First-principles data

1. C [Fd-3m], Be on C's site next to Be on C's site, charge 0, spin 1, about C3v symmetry, nucleus: C with 4 C at 1.51 to 1.55 Å, 1.51 Å from the atom with the most spin, mean of 3 alike: r²SCAN on HSE06 geometries (remark: in a test radical the isotropic part was over 25% off the all-electron value) isotropic ¹³C hyperfine coupling constant -5.28 MHz, b(¹³C) (where A∥ = a + 2b) 0.71 MHz
2. 4H-carborundum, beryllium-for-silicon substitution neighboring a sulfur-for-carbon substitution (BeSi–SC), 4H polytype, charge +1, spin 1/2, on the hexagonal site of Si and the quasi-cubic site of C, about C1 symmetry, nucleus: C with 4 Si at 1.88 to 1.89 Å, 2.98 Å from the atom with the most spin: r²SCAN on HSE06 geometries (remark: in a test radical the isotropic part was over 25% off the all-electron value) isotropic ¹³C hyperfine coupling constant 10.6 MHz, b(¹³C) (where A∥ = a + 2b) 5.67 MHz